At the DFT-LDA level, AsS2 (space group C2/m) (on the lattice of SbS2) shows a lowest zone-center optical phonon frequency (negative if imaginary) of -101.3 cm⁻¹. According to r²SCAN, CsRbKSb (space group F4̄3m) has a lowest zone-center optical phonon frequency (negative if imaginary) of 48.68 cm⁻¹. At the r²SCAN level, w-boron nitride shows a lowest zone-center optical phonon frequency (negative if imaginary) of 485.8 cm⁻¹, an orientation-averaged phonon thermal conductivity at 300 K of 659.7 W m-1 K-1, a lattice contribution to the thermal conductivity normal to the c axis at 300 K of 676.7 W m-1 K-1, a lattice thermal conductivity parallel to c (300 K) of 625.8 W m-1 K-1 and an average κL at 300 K (isotopically pure) of 1305 W m-1 K-1. When BN (cubic, F-43m) is measured, the thermal conductivity is 6 W/(cm K) (300 K). When BN (hexagonal (α-BN), P63/mmc) is measured, the thermal conductivity is 2.9 W/(m K) (along c). When BN (hexagonal, P63/mmc) is measured, the thermal conductivity is 390 W/(m K) (in the basal plane, 298 K, bulk). According to PET-MAD-S 1.6+D3(BJ) (machine-learned potential), 2H-chromium disulfide (+1.8% shear strain between [11-20] and [0001]) has a lowest zone-center optical phonon frequency (negative if imaginary) of 31.19 cm⁻¹. According to rVV10, PtSBr2 (space group P21/m) (+2% biaxial strain in the (100) plane, other dimensions held) has a lowest zone-center optical phonon frequency (negative if imaginary) of 34.15 cm⁻¹. At the rVV10 level, TlVOBr₃Cl (space group P1) shows a lowest zone-center optical phonon frequency (negative if imaginary) of 31.15 cm⁻¹. According to SevenNet-l3i5 (machine-learned potential), RbAg₂YCl₆ (space group R3̄) has a lowest zone-center optical phonon frequency (negative if imaginary) of 27.61 cm⁻¹. According to HSE, PbYAgS2Se (space group Cmcm) has a lowest zone-center optical phonon frequency (negative if imaginary) of -39.82 cm⁻¹. At the HSE level, NiPtF₆ (space group R3̄) (-0.75% biaxial strain in the (10-10) plane) shows a lowest zone-center optical phonon frequency (negative if imaginary) of 139.4 cm⁻¹. At the GGA-PBEsol level, Mg2Ag6B (space group Fm-3m) shows a lowest zone-center optical phonon frequency (negative if imaginary) of 65.64 cm⁻¹, an electron-phonon coupling constant λ of 0.422 and an electronic mean free path ℓ at 300 K of 9.438 nm. At the r²SCAN level, bismuth oxytelluride (space group I4/mmm) (+1% uniaxial strain along [001]) shows a lowest zone-center optical phonon frequency (negative if imaginary) of 20.29 cm⁻¹. According to HSE, Te₃SeO₈ (space group C2) (at 8 GPa) has a lowest zone-center optical phonon frequency (negative if imaginary) of 66.98 cm⁻¹. At the SevenNet-0+D3(BJ) (machine-learned potential) level, CaTlO₆I (space group P312) shows a lowest zone-center optical phonon frequency (negative if imaginary) of 51.53 cm⁻¹. At the PET-OMAD-S (machine-learned potential) level, Hg₄SeTe₃ (space group I4̄2m) shows a lowest zone-center optical phonon frequency (negative if imaginary) of 13.67 cm⁻¹. At the HSE level, Al₃P₂As (space group I4̄m2) shows a lowest zone-center optical phonon frequency (negative if imaginary) of 113.5 cm⁻¹. According to PET-OMat-S (machine-learned potential), ZrPtCoAl (space group F4̄3m) (remark: not the ground state) has a lowest zone-center optical phonon frequency (negative if imaginary) of 124.3 cm⁻¹. At the r2SCAN+D3(BJ) level, MgCaO₂ (space group R3̄m) shows a lowest zone-center optical phonon frequency (negative if imaginary) of 218.4 cm⁻¹, a mean electronic dielectric constant ε∞ of 3.383, a n_avg (long-wavelength limit, mean over directions) of 1.839 and a Δn (ne − no) of -0.001. According to r²SCAN, Ca₂ZnO₃ (space group Immm) has a lowest zone-center optical phonon frequency (negative if imaginary) of -150.5 cm⁻¹. According to GGA-PBEsol, TaVB4 (space group Immm) has a lowest zone-center optical phonon frequency (negative if imaginary) of 187.7 cm⁻¹, an electron-phonon coupling constant λ of 0.497 and an electronic mean free path ℓ at 300 K of 6.373 nm. At the GGA-PBEsol level, W₄Ru (space group I4/mmm) shows a lowest zone-center optical phonon frequency (negative if imaginary) of 97.53 cm⁻¹. At the PET-MAD-S 1.6 (machine-learned potential) level, Sn₂GePb₅ (space group Pm) shows a lowest zone-center optical phonon frequency (negative if imaginary) of 13.84 cm⁻¹. At the MACE-MPA-0 (machine-learned potential) level, InSb-IV (space group Cmcm) (+1.2% uniaxial strain along [001]) (remark: doubtful: it relaxed to a cell whose proportions differ from the given one's by over 8%) shows a lowest zone-center optical phonon frequency (negative if imaginary) of 14.38 cm⁻¹. According to MACE-MPA-0 (machine-learned potential), Sc₂GaAlN₄ (space group I4̄) has a lowest zone-center optical phonon frequency (negative if imaginary) of 196.5 cm⁻¹. According to GGA-PBEsol, In2Au2Pd (space group P-3m1) has a lowest zone-center optical phonon frequency (negative if imaginary) of 48.26 cm⁻¹.